Calculated properties

We ran r2SCAN + spin-orbit coupling on cesium lanthanum silver selenide (CsLa2AgSe4) (space group Cmcm) and found that its r2SCAN Eg w/ SOC is 1.66 eV.
When TlRhF6 (space group C2/m) is calculated with r2SCAN+rVV10, the avg. Bader charge (Tl) is 1.93 e, the avg. Bader charge (Rh) is 1.74 e and the avg. Bader charge (F) is -0.61 e.
When intermetallic Y2Rh4Ga3Al (space group P-4m2) is calculated with r2SCAN meta-GGA, the E_form is -0.90 eV atom⁻¹.
We ran r2SCAN meta-GGA on YFe5B2 (space group Immm) and found that its volume dependence of the magnetic moment, ∂ln m/∂ln V is 0.74 and its B is 167 GPa.
We ran r2SCAN meta-GGA on intermetallic Zr2Ga2Al (space group Fdd2) and found that its 3p orbital population per Al atom (occupied states) is 2.2 and its DOS-weighted average of E − EF over occupied Al 3p states is -3.29 eV.
We ran r2SCAN meta-GGA on Na2Zn3GeP4 (space group Cm) and found that its volume per atom is 19.6 A^3/atom.
When praseodymium iridium germanide (PrIrGe) (space group Pnma) is calculated with r2SCAN meta-GGA, the ħω_p (intraband, unscreened) is 2.34 eV, the minimum Drude plasma frequency over polarization directions is 2.11 eV, the lowest plasmon frequency is 15.90 eV, the αs (opaque sample) is 50 %, the luminous transmittance of a 10 nm thick film is 28 % and the width of the hyperbolic region is 0.00 eV.
When Lu2Os2Si2C (space group C2/m) is calculated with r2SCAN meta-GGA, the Lu 5d PDOS at EF (states/eV/Lu atom) is 0.34, the Lu 4f PDOS at EF (states/eV/Lu atom) is 0.002, the Os 5d PDOS at EF (states/eV/Os atom) is 0.32, the Si 3p PDOS at EF (states/eV/Si atom) is 0.16 and the C 2p PDOS at EF (states/eV/C atom) is 0.066.